O5 Si1 Zn2 (space group Imm2)
functional: DFT (r2SCAN)
remark: signs depend on the cell's orientation
piezoelectric strain coefficient (d15): -4.5 pC/N
piezoelectric strain coefficient (d24): -5.3 pC/N
piezoelectric strain coefficient (d31): -1.3 pC/N
piezoelectric strain coefficient (d32): -3.2 pC/N
piezoelectric strain coefficient (d33): 5.2 pC/N

Cr1 Mg1 N4 Zn2 (space group Pmn2_1)
functional: DFT (r2SCAN)
remark: signs depend on the cell's orientation
piezoelectric strain coefficient (d15): 1.4 pC/N
piezoelectric strain coefficient (d24): 9.4 pC/N
piezoelectric strain coefficient (d31): 4.3 pC/N
piezoelectric strain coefficient (d32): 1.1 pC/N
piezoelectric strain coefficient (d33): -5.2 pC/N

La3Y5O12 (space group P1)
functional: DFT (r2SCAN)
remark: signs depend on the cell's orientation
piezoelectric strain coefficient (d31): 0.1 pC/N
piezoelectric strain coefficient (d32): -0.1 pC/N
piezoelectric strain coefficient (d33): 0.3 pC/N
piezoelectric strain coefficient (d34): 1.3 pC/N
piezoelectric strain coefficient (d35): 0.7 pC/N
piezoelectric strain coefficient (d36): 0.3 pC/N

La1 Mg1 O6 Ru1 Sr1 (space group Pc)
functional: r2SCAN and HSE06
remark: signs depend on the cell's orientation
piezoelectric strain coefficient (d11): -0.9 pC/N
piezoelectric strain coefficient (d12): 0.0 pC/N
piezoelectric strain coefficient (d13): 0.3 pC/N
piezoelectric strain coefficient (d15): -2.8 pC/N
piezoelectric strain coefficient (d24): 2.0 pC/N
piezoelectric strain coefficient (d26): -1.0 pC/N

Ca4GeSe5 (space group I4)
functional: r2SCAN+rVV10 and r2SCAN
remark: signs depend on the cell's orientation
piezoelectric strain coefficient (d14): 6.5 pC/N
piezoelectric strain coefficient (d15): -19.4 pC/N
piezoelectric strain coefficient (d31): -1.3 pC/N
piezoelectric strain coefficient (d33): -1.2 pC/N

MgCdSeS (space group P3m1)
functional: r2SCAN+rVV10 and r2SCAN
remark: signs depend on the cell's orientation
piezoelectric strain coefficient (d15): 11.4 pC/N
piezoelectric strain coefficient (d22): -2.6 pC/N
piezoelectric strain coefficient (d31): 4.8 pC/N
piezoelectric strain coefficient (d33): -9.6 pC/N

Y2ScInS6 (space group R3)
functional: DFT (r2SCAN)
remark: signs depend on the cell's orientation
piezoelectric strain coefficient (d11): -2.1 pC/N
piezoelectric strain coefficient (d14): 1.8 pC/N
piezoelectric strain coefficient (d15): 8.1 pC/N
piezoelectric strain coefficient (d22): 1.3 pC/N
piezoelectric strain coefficient (d31): 0.4 pC/N
piezoelectric strain coefficient (d33): 4.9 pC/N

Ag1 Hg1 P1 S4 (space group Pc)
functional: DFT (r2SCAN)
remark: signs depend on the cell's orientation
piezoelectric strain coefficient (d31): 0.3 pC/N
piezoelectric strain coefficient (d32): 3.8 pC/N
piezoelectric strain coefficient (d33): -1.7 pC/N
piezoelectric strain coefficient (d35): -12.5 pC/N